Computed values

Formula & Space group & Case & Theory & Remark & Result \\
\hline
CoAu$_{2}$AgIn & No. 156 & - & DFT-r2SCAN & - & a 4.438 angstrom; unit-cell edge length c 5.540 angstrom; density ρ 11.87 g/cc; average nearest-neighbour interatomic distance 2.668 angstrom; shortest interatomic distance 2.587 angstrom \\
Ge$_{3}$Si$_{2}$C & No. 119 & neutral germanium vacancy (next to 4 Si), 54 atoms per supercell & DFT (LDA) & - & electronic DOS in a window of about ±0.4 eV centered on the Fermi energy 0.115 states/eV per atom \\
Ba$_{3}$Au$_{8}$Sn$_{3}$ & No. 12 & - & DFT-r2SCAN & - & a 17.79 angstrom; cell length b 4.697 angstrom; unit-cell edge length c 10.00 angstrom; angle β between the conventional lattice vectors a and c 122.1 degrees \\
FePt$_{2}$Au$_{3}$ & No. 8 & - & EAM (force field) & - & mean atomic volume 15 Å³ per atom \\
Mg$_{3}$V$_{2}$O$_{8}$ & No. 166 & - & r2SCAN+D3(BJ)-ATM & - & mean atomic volume 11 Å³ per atom \\
Ba$_{2}$Si$_{3}$O$_{8}$(001) surface & No. 14 & 13.9 Å thick & DFT-HSE06 & - & ionization potential 4.4 eV \\
CrMn$_{2}$Si(110) surface & No. 123 & 3.9 Å thick & PBEsol+DMFT & - & maximum PM-phase persistent d-shell moment 1.391 Bohr magnetons; largest equal-time local magnetic moment of any d shell 2.420 Bohr magnetons; m*/m$_{band}$ 2.616 \\
Si2GeN4 & P21/m & neutral N vacancy (site 2 of 4), 28-atom cell & DFT-r2SCAN & doubtful & total magnetic moment per cell 0.354 Bohr magnetons; maximum local spin moment 0.077 Bohr magnetons \\
FeOCl-type ZrNCl & - & 2D sheet, 3-layer slab & r2SCAN+D3(BJ) & - & average nearest-neighbour interatomic distance 2.297 angstrom; geometric thickness (center to center of the outermost atoms) 21.80 angstrom; average spacing between adjacent layers 8.075 angstrom \\
RbMnVBr$_{6}$(11-20) surface & No. 149 & 13.3 Å thick & PET-OMat-S (machine-learned potential) & - & surface energy 0.1 J/m2 \\
Pt$_{5}$Ge & No. 12 & - & PET-MAD-S 1.6 (machine-learned potential) & - & enthalpy of formation -0.2 eV per atom \\
Hf$_{3}$ZrN$_{3}$ & No. 160 & - & BEEF-vdW & - & electronic DOS in a window of about ±0.4 eV centered on the Fermi energy 0.442 states/eV per atom \\
Ti2V4W3 & P-3m1 & (10-11) surface, 10.2 Å film & DFT-HSE06 & doubtful & E$_{vac}$ − E$_{F}$ 3.7 eV \\
ordered NbSe$_{0.25}$S$_{1.75}$ & No. 156 & - & r2SCAN+D3(BJ) & - & computed band gap 0.0 eV \\
BaMg$_{2}$PNO$_{8}$ & No. 143 & - & DFT-HSE06 & - & density ρ 3.196 g/cc; average nearest-neighbour interatomic distance 1.611 angstrom; a 5.145 angstrom; unit-cell edge length c 8.135 angstrom; mean separation ⟨d⟩ between phosphorus and its 4 closest neighbors 1.526 angstrom; mean separation ⟨d⟩ between nitrogen and its 4 closest neighbors 1.366 angstrom \\
Cs$_{2}$MnCl$_{6}$(110) surface & No. 225 & 7.2 Å thick & WC & - & net magnetic moment μ 0.3 Bohr magnetons per atom \\